Calculations on a bilayer of α-In2Se3-type Al2Se3 (fourfold side down) on α-In2Se3-type Al2Se3 (fourfold side up) sliding from AcBbA BcCaB to AcBbA CaAbC stacking (sites lettered from the bottom, anions in capitals) with r2SCAN+rVV10 (remark: not checked against measurements) yield an energy of a shear domain wall (Frenkel-Kontorova model) of 0.728 eV/nm, an energy of a tensile domain wall (Frenkel-Kontorova model) of 1.246 eV/nm and a width of a tensile domain wall (Frenkel-Kontorova model) of 8.58 nm.
With r2SCAN+rVV10, we obtain for the band of the O-H stretch of hydrogen-bonded OH bonded to Si (the 3rd highest in wavenumber of 3 such; one mode per cell) at the reacting site before the step O-H* + (O)2Hf(NEtMe)2* → (O)3Hf(NEtMe)* + HNEtMe (earlier: Hf(NEtMe)4 binds at O-H and loses NEtMe as HNEtMe, then the grafted group loses NEtMe as HNEtMe to another O-H) on amorphous SiO2 with 4.1 OH per nm² (1.5 nm² cell) (remark: not checked against measurements; one small patch, and a learned potential made the glass) an infrared intensity (per cell, field normal to the surface) of 0.0 km/mol.
With r2SCAN+rVV10, we obtain for the reaction N-H* + MoO2Cl2 → N-MoO2Cl* + HCl (first ligand exchange) on θ-TaN(0001) terminated by a full layer of NH at the sites of the next N layer (0.89 nm² slab cell) (remark: this method missed its lab check on barriers; a higher saddle may lie on the way; a lower path may exist; a structure isn't fully relaxed; its electronic state is in doubt) an activation barrier (from the adsorbed state) of 1.02 eV and a reverse barrier (from the adsorbed products) of 1.66 eV.
Calculations on an O atom (neighbours Ga at 1.86 Å (which has 4 O), Ga at 1.89 Å (4 O), In at 2.17 Å (6 O)) in a-In-Ga-O (cation ratio In:Ga = 1:2) (quenched sample no. 7, free of defects, convolved with a 1 eV broadening function, energies calibrated on the observed peak of ZnO) with r2SCAN with a full core hole (remark: not checked against measurements; a learned potential made the glass) yield a peak cross-section of the O K-edge absorption (1st of 3 peaks) of 1.24 Mb, a peak cross-section of the O K-edge absorption (2nd of 3 peaks) of 0.86 Mb and a peak cross-section of the O K-edge absorption (3rd of 3 peaks) of 0.94 Mb.
With r2SCAN on HSE06 geometries, we obtain for Fe on Ga's site next to Li on Ga's site in wurtzite GaN (P63mc) (charge 0, spin 5/2, about C1 symmetry, nucleus: N with 1 Fe at 1.85 Å, 2 Ga at 1.95 to 1.96 Å and 1 Li at 2.15 Å, 1.85 Å from the atom with the most spin) (remark: the ground state is unsure; may be spin-contaminated) a quadrupole coupling eQVzz/h of ¹⁴N of 2.28 MHz and a net spin on the atom (in its Voronoi cell) of -0.054 electrons.
Calculations on an In atom (bonded to 5 O; to 6 O without the defect; 2.45 Å from the defect) at an O vacancy holding one H (charge -1; as H on metal; the missing O was bonded to 3 In and 1 Ga; nearest metals Ga at 1.7 Å, In at 1.9 Å, In at 2.4 Å, In at 2.5 Å and In at 3.6 Å) in a-In-Ga-O (cation ratio In:Ga = 3:1) with LAK on r2SCAN geometries (remark: such values missed their lab check, which had only other elements; a learned potential made the glass; it may ionize in a larger cell; metals trap two of the electrons, and in HSE06 such forms are almost never as stable as charge +1) yield a quadrupole coupling C_Q of ¹¹⁵In of 311 MHz.
Calculations on a Ga atom (bonded to 5 O; 2.40 Å from the defect) at interstitial H (charge +1; as a hydroxyl; nearest metals Ga at 2.4 Å, Ga at 2.4 Å, Ga at 2.6 Å, Ga at 2.9 Å and Ga at 2.9 Å) in a-Ga-Zn-O (cation ratio Ga:Zn = 2:1) with LAK on r2SCAN geometries (remark: such values missed their lab check; a learned potential made the glass; includes a lasting rearrangement of the glass) yield a quadrupole coupling C_Q of ⁷¹Ga of 15.1 MHz.
With PBEsol ΔSCF on r2SCAN+rVV10 geometries, we obtain for a C atom (bonded to H, O and 2 C; one of 4 alike) of intact adsorbed Ti(OiPr)4 on pristine Mo(110) (θ = 0.65 nm⁻²) (remark: not checked against measurements) a core-level C 1s binding-energy shift (relative to C bonded to H, O and 2 C in gaseous Ti(OiPr)4, after adding the adsorbate-free surface's work function) of -0.38 eV.